First-principles data

B2 Mn3 (P4/mbm), (101) surface, d_slab = 7.7 Å by r2SCAN meta-GGA → near-Fermi-level density of states (DOS, window half-width ≈ 0.2 eV) 0.637 states/eV per atom, electron spin polarization in an energy window around E_F 14.42 %, maximum atom-resolved spin moment 3.532 μ_B
Co1 Ir3 (Imm2) by HSE06 hybrid DFT → near-Fermi-level density of states (DOS, window half-width ≈ 0.2 eV) 0.425 states/eV per atom, electron spin polarization in an energy window around E_F -2.98 %, maximum atom-resolved spin moment 2.409 μ_B
aluminium diboride, thin film exposing the (11-20) face, roughly 8 Å in thickness, outermost Al sites occupied by Sc by HSE06 hybrid DFT → near-Fermi-level density of states (DOS, window half-width ≈ 0.2 eV) 0.169 states/eV per atom
Cr1 Ir2 (P-62m), (10-10) surface, d_slab = 18.5 Å by BLYP → near-Fermi-level density of states (DOS, window half-width ≈ 0.2 eV) 1.028 states/eV per atom, electron spin polarization in an energy window around E_F 6.95 %, maximum atom-resolved spin moment 2.381 μ_B
Sn2Si3C4Ge (Imm2) by GGA-PBEsol → near-Fermi-level density of states (DOS, window half-width ≈ 0.2 eV) 0.230 states/eV per atom
Ag3 Mg2 O6 Pt1, thin film exposing the (010) face, film thickness ca. 14 Å, Miller–Bravais indices {11-20} in the hexagonal parent, Sr substitution at the outermost Mg positions by GGA-PBEsol → near-Fermi-level density of states (DOS, window half-width ≈ 0.2 eV) 0.572 states/eV per atom
Pt2 Ta1 (Immm), (010) surface, d_slab = 9.8 Å by HSE06 hybrid DFT → near-Fermi-level density of states (DOS, window half-width ≈ 0.2 eV) 0.532 states/eV per atom
Ni1 Si2 Ti1 V2 (R-3m) by r2SCAN meta-GGA → near-Fermi-level density of states (DOS, window half-width ≈ 0.2 eV) 0.796 states/eV per atom
Al4 Co5 Cr1 (P4/mmm) by DFT-LDA → near-Fermi-level density of states (DOS, window half-width ≈ 0.2 eV) 1.164 states/eV per atom, maximum atom-resolved spin moment 0.000 μ_B
Al8 Fe1 Rh2 (Immm), (001) surface, d_slab = 10.7 Å by GGA-PBEsol (remark: not the ground state; doubtful) → near-Fermi-level density of states (DOS, window half-width ≈ 0.2 eV) 0.295 states/eV per atom
Sn1 Ti3 (Cmcm), (010) surface, d_slab = 10.4 Å by r2SCAN+D3(BJ) → near-Fermi-level density of states (DOS, window half-width ≈ 0.2 eV) 1.261 states/eV per atom
Au1 Pd2 (C2/c), (001) surface, d_slab = 9.2 Å by DFT-LDA → near-Fermi-level density of states (DOS, window half-width ≈ 0.2 eV) 1.791 states/eV per atom
Co5 Si1 (P4/mmm), (101) surface, d_slab = 5.0 Å by r2SCAN meta-GGA → near-Fermi-level density of states (DOS, window half-width ≈ 0.2 eV) 0.800 states/eV per atom, electron spin polarization in an energy window around E_F -54.81 %, maximum atom-resolved spin moment 2.106 μ_B
Nb5Cu (P4/mmm), (110) surface, 4.7 Å film by GGA-PBEsol → near-Fermi-level density of states (DOS, window half-width ≈ 0.2 eV) 1.315 states/eV per atom
Ba1 Ca1 Zn1 (C2/m), (010) surface, d_slab = 4.4 Å by DFT-LDA → near-Fermi-level density of states (DOS, window half-width ≈ 0.2 eV) 0.917 states/eV per atom
Pt7Au2 (P-31m), (0001) surface, 13.7 Å film by TM → near-Fermi-level density of states (DOS, window half-width ≈ 0.2 eV) 1.464 states/eV per atom